Computed values

1. cubic Sc2O3 (Ia-3), C on O's site: r²SCAN (remark: this charge state isn't settled) Bader charge of the C atom (defect charge +4) 1.09 e, Bader charge of the C atom (defect charge +3) 0.41 e, Bader charge of the C atom (defect charge +2) -0.11 e, Bader charge of the C atom (defect charge +1) -0.60 e, Bader charge of the C atom (defect charge -1) -1.60 e, Bader charge of the C atom (defect charge -2) -1.94 e
2. clean molybdenum (110) surface, reaction Et2S2 → C2H5S* + C2H5S* (Et2S2 = diethyl disulfide), surface cell area 1.12 nm², p = 10 Pa: transition-state theory on rev-vdW-DF2//r²SCAN+rVV10 (remark: this method missed its lab check on sticking probabilities; an upper limit; no saddle was found) log10 of the reaction probability per collision (250 °C) 0.0
3. a-HfO2 slab with 6.7 surface OH per nm², reaction GaMe3 → GaMe2* + Me* (GaMe3 = trimethylgallium), simulation cell cross-section 1.19 nm²: r²SCAN+rVV10 (remark: one patch of a glass that a learned potential made) Ga-O distance at the transition state (a bond that the reaction forms) 2.26 Å, C-Hf distance at the transition state (a bond that the reaction forms) 2.45 Å, Ga-C distance at the transition state (a bond that the reaction breaks) 2.32 Å, lower bound on the transition state's imaginary frequency 63 cm-1
4. Si substituting for Co at the coincidence interface of B20 CoSi(001) with Ti(0001), substituting for Co 0.4 Å from the interface plane, one antisite atom per 1.15 nm², matched at 6:15 surface cells, rotated by 0°, Ti strained by 3.4% and -0.5%: r²SCAN (remark: not checked against measurements; an idealized interface, with no sites tried inside the Ti; the partner has distorted; a lower, rearranged form isn't counted; may not be fully relaxed; the host has moments that may be an artifact; the interface was relaxed in a higher electronic state) segregation energy from a substitutional site in bulk CoSi (negative if bound) -1.97 eV
5. HfO2 (Pca2₁) doped with Si at 3.12% of the cation sublattice, σ = 0, Hf31SiO64 SQS (one configuration), homogeneous P reversal through Pbcm, O anions traversing the metal planes: HSE06 on r²SCAN+rVV10 geometries (remark: not checked against measurements) switching barrier 209.4 meV per formula unit
6. gas-phase reaction ZnHBr → Zn + HBr: r²SCAN-D4//PBE0-D3(BJ) (remark: not checked against measurements) reaction enthalpy at 298 K 146.6 kJ/mol
7. gaseous TaBr, name: tantalum monobromide: binary-encounter-Bethe (BEB) theory on Hartree-Fock orbitals with an ωB97M-V threshold (remark: not checked against measurements; its ionization threshold is unsure; Hartree-Fock's electronic state may differ from DFT's; a ground state's spin is unsure) peak total electron-impact ionization cross section 9.56 Å², electron energy at the peak of the ionization cross section 56 eV
8. amorphous indium gallium zinc oxide with an atomic ratio of In:Ga:Zn = 5:1:6, O atom (bonded to 2 In and 2 Zn; 2.92 Å from the defect) at interstitial H (charge -1; as H on metal; nearest metals In at 1.9 Å, In at 2.0 Å, In at 2.2 Å, Zn at 2.9 Å and In at 3.5 Å): r²SCAN (remark: such values missed their lab check; a learned potential made the glass; usually not the lowest form at this charge; includes a lasting rearrangement of the glass) quadrupole coupling C_Q of ¹⁷O -1.25 MHz, field-gradient asymmetry η 0.61
9. zinc blende ZnO with Mg on 25% of the cation sites, stress-free, one quasi-random Zn36Mg12O48 cell: PBEsol (remark: not checked against measurements) energy relative to the wurtzite phase 21.2 meV per formula unit
10. pristine C54-TiSi2(001), trimethoxy(propyl)silane adsorbed, surface cell area 1.57 nm², p = 10 Pa: transition-state theory on optB88-vdW//r²SCAN+rVV10 (remark: not checked against measurements; a lower, reacted state exists; includes a rearrangement of the surface; the slab has a lower form) log10 of the equilibrium fractional coverage by the intact molecule, ignoring reactions (250 °C) 0.0
11. amorphous SiC:H with a hydrogen content of 42 at.% (simulation cell Si40C44H60), reaction Si-CH3 + HF → Si-F + CH4 of one molecule with one Si-CH3 bond, minimum from a search over such bonds: rev-vdW-DF2 on r²SCAN+rVV10 geometries (remark: barely checked against measurements; the glass is a bond-switching model; probably about 0.2 eV too low, to judge by coupled cluster on molecules) transition-state energy (relative to the free gas and the empty glass) 1.08 eV
12. [Cu(HS)(H2O)] species in an aqueous medium, linear, singlet; ligand, in any protonation state: sulfide: ωB97M-V/SMD//B3LYP-D4 with no outer waters Wiberg bond order from Cu to HS 0.47, Wiberg bond order from Cu to water 0.16
13. aqueous cleavage of the Si-Cl bond of Si(OSiH3)2(OH)-Cl (a cluster model of SiO2 with leftover Cl) by acid hydrolysis with H3O⁺, plus 3 explicit H2O, etchant conc. 1 M, proceeding associatively: LC-ωPBE-D3(BJ)/SMD//B3LYP-D4 (remark: this method missed its lab check; the change with temperature is unreliable; probably too high, as the hydronium must stay beside the bond) log10 of the Eyring rate per bond in s⁻¹ (80 °C, 1 mol/L of etchant) 0.0, log10 of the Eyring rate per bond in s⁻¹ (160 °C, 1 mol/L of etchant) 0.3
14. a free-standing (001) film of 6 cation layers cut from polar orthorhombic (Pca21) Hf0.5Zr0.5O2, polar axis c, Hf and Zr in alternate planes, with 1 H2O taken up on each face per 26 Å² cell, faces named by its polarization as cut: r²SCAN+rVV10 (remark: not checked against measurements; the film left that phase as it relaxed, and what it became depends on the search) mean bond length of OH bound to 2 cations (at the polarization's negative face) 2.18 Å, mean Bader charge of OH bound to 2 cations (at the polarization's negative face) -0.68 e
15. clean tungsten (110) surface, reaction Hf(NMe2)4 → Hf(NMe2)3* + NMe2* (Hf(NMe2)4 = tetrakis(dimethylamido)hafnium) at a full inhibitor layer of 3-hexyne (bound by hexyne → C6H9* + ½ H2; 3.4 per nm²), less one molecule per cell,, surface cell area 1.48 nm², p = 10 Pa: transition-state theory on rev-vdW-DF2//r²SCAN+rVV10 (remark: not checked against measurements; the product can fall back, so it assumes a further step that takes 1 s; with estimated vibrations) log10 of the net rate per site in s⁻¹, ignoring competing reactions (150 °C) -18.9, log10 of the net rate per site in s⁻¹, ignoring competing reactions (250 °C) -19.1, log10 of the net rate per site in s⁻¹, ignoring competing reactions (350 °C) -19.2
16. H2O on pristine hexagonal wurtzite ZnO(10-10), coverage 0.75 × 10¹⁴ cm⁻², molecular state: r²SCAN+rVV10 deformation energy of the surface 0.26 eV, deformation energy of the adsorbate 0.13 eV, interaction energy of the deformed adsorbate and surface -1.67 eV, nonlocal dispersion term of the adsorption energy -0.11 eV, zero-point energy change on adsorption 0.09 eV, highest harmonic wavenumber of the adsorbate 3838 cm-1